{"formula": "oxidation of the Si-Si linkage in Si(SiH3)F2-SiH3 (a molecular model of silicon) in aqueous media with H2O2 as the oxidant", "case": "1 further explicit water, etchant at 1 mol/L, an alternative to the lowest path found, one-step oxidation", "xc": "r2SCAN-D4/SMD//B3LYP-D4", "remark": "this method missed its lab check", "Gibbs free energy barrier at 25 °C (largest rise from the reactants or any preceding minimum) [kJ/mol]": 56.0}
{"formula": "polar orthorhombic (Pca21) Hf0.5Zr0.5O2 with Sc on 9.38% of the cation sites and V on 9.38% of the cation sites", "case": "zero stress, one Hf13Zr13Sc3V3O64 special quasirandom structure (SQS)", "xc": "DFT-HSE06", "remark": "not checked against measurements", "lattice parameter a [Å]": 5.298, "cell length b [Å]": 5.013, "c-axis length [Å]": 5.063}
{"formula": "Cu3Al", "sg": "Pmmn", "case": "free-standing 0.63 nm diameter [100] nanowire, with the a axis shorter than b, 11 atoms per repeat, as Al3Cu8", "xc": "RPBE on rescaled r2SCAN geometries", "g(E_F), electronic density of states per atom at the Fermi level [states/(eV atom)]": 0.536}
{"formula": "cubic Ni3Si", "sg": "Pm-3m", "case": "S_i diffusion", "xc": "r2SCAN+rVV10 on rescaled r2SCAN geometries", "remark": "not checked against measurements; the small cell strains the interstitial, raising its energy; the small cell strains the saddle, raising its energy; one hop wasn't confirmed by a DFT saddle, so a barrier may be higher", "migration energy for three-dimensional diffusion excluding zero-point energy [eV]": 0.51, "E_m for 3D diffusion (incl. r2SCAN ZPE) [eV]": 0.50}